At the HSE06 hybrid DFT level, the Au₂BaMgZn₂(101̄0) surface [P3̄m1] (7.8 Å slab) shows a work function of 2.8 eV. According to HSE06 hybrid DFT, the Ge₂Si₃(110) surface [C2/c] (14.0 Å slab, dangling bonds saturated with H) has a VBM depth below vacuum of 5.0 eV. According to GGA-PBEsol, neutral Ti_Pd (site 2 of 4) in Pd₉Ti₂Y [P4/mmm] (cell size N_atoms = 24) has a DOS near E_F (about ±0.4 eV) of 0.521 states/eV per atom. According to HSE12, Sr substituting for Y (site 1 of 2) in hexagonal YGaO3 [P63cm] (1 in 6) has a calculated widest band gap in the vicinity of the Fermi level of 3.550 eV, a M_tot per cell of 1 Bohr magnetons and a maximum spin magnetic moment on a single atom of 0.305 Bohr magnetons. At the r2SCAN+D3(BJ) level, Bi_Ga (site 1 of 2) in γ-GaSe [R3m] (1 of 14 replaced) shows a ΔE_sub of 2.2 eV. At the HSE06 hybrid DFT level, AgCu₅ [P4/mmm] shows a volume per atom of 13 Å³/atom. At the optB88-vdW level, the Ru₃W(100) surface [I4/mmm] (9.5 Å slab) (remark: doubtful: it includes the strain energy of another functional's geometry) shows a γ_surf of 3.2 J m⁻². According to r2SCAN meta-GGA, BaCuSi [P2₁3] has a volume per atom of 24 Å³/atom. At the vdW-DF3-opt1 level, the Al₃Pt₄Zn(100) surface [I4/mmm] (10.0 Å slab) shows a work function of 5.1 eV. At the PET-OMat-S (machine-learned potential) level, Au₃InSc₂ [P3̄m1] shows a frequency of the lowest Γ-point optical mode (negative values denote imaginary frequencies) of 34.73 1/cm. At the HSE06 hybrid DFT level, neutral V_Se (site 1 of 5) in Mo₂S₃Se₅Ta₂ [P3m1] (cell size N_atoms = 48) shows a DOS near E_F (about ±0.4 eV) of 0.327 states/eV per atom. According to HSE12, the (100) surface of Pd3Bi [Pmma] (11.7 Å film) (remark: doubtful: it includes the strain energy of another functional's geometry) has a γ_surf of 1.0 J m⁻². At the DFT-LDA level, the IrNi₄(101) surface [I4/m] (9.0 Å slab) shows a DOS near E_F (about ±0.2 eV) of 1.984 states/eV per atom. At the HISS level, Br_Te in Pt₂Se₃Te [P2/m] (1 of 4 replaced) shows a DOS near E_F (about ±0.4 eV) of 0.230 states/eV per atom. At the r2SCAN+rVV10 level, the Ag₂STe(100) surface [Cmc2₁] (8.9 Å slab) shows a VBM depth below vacuum of 5.1 eV. At the HSE06 hybrid DFT level, the AuNi₃Sb₈(0001) surface [R3̄] (3.6 Å slab) (remark: doubtful) shows a DOS near E_F (about ±0.2 eV) of 0.472 states/eV per atom. According to PET-OMat-S (machine-learned potential), neutral V_H in H₆K₂O₆Sn [R3̄] (60-atom cell, chemical potentials of the pure elements) has a formation energy of 2.7 eV. At the r2SCAN meta-GGA level, the Cu₂Nb₃(110) surface [I4/mmm] (6.9 Å slab) shows a mean nearest-neighbor separation of 2.637 Å, a height difference between the highest and lowest nuclei in the film of 4.667 Å and a minimum distance between any two atoms of 2.536 Å. According to RS-DDH, Te_Br in BrClHNa [Cm] (1 of 9 replaced) has a calculated highest occupied to lowest unoccupied eigenvalue gap of 3.574 eV, a M_tot per cell of 1 Bohr magnetons and a maximum spin magnetic moment on a single atom of 0.612 Bohr magnetons. According to HSE06+D3(BJ), neutral Oᵢ in Hf₃Se₈Ti [R3̄m] (24-atom cell, chemical potentials of the pure elements) (remark: doubtful: it includes the strain energy of another functional's geometry) has a formation energy of -1.8 eV. At the r2SCAN+SOC level, the Ir₇Rh₃(010) surface [C2/m] (3.8 Å slab) shows a work function of 5.5 eV. At the GGA-PBEsol level, the Fr₂Te₃Zn₂(010) surface [C2/m] (11.2 Å slab) (remark: doubtful: the cell's symmetry or starting geometry may have kept it from a lower structure) shows a γ_surf of 0.2 J m⁻². At the optB88-vdW level, the CuMgPdZr(110) surface [F4̄3m] (11.3 Å slab) (remark: doubtful: it includes the strain energy of another functional's geometry) shows a γ_surf of 1.5 J m⁻². According to HSE06 hybrid DFT, Cd₄Se₂Te₃Zn [C2] has a calculated widest band gap in the vicinity of the Fermi level of 1.384 eV and a calculated highest occupied to lowest unoccupied eigenvalue gap of 1.384 eV.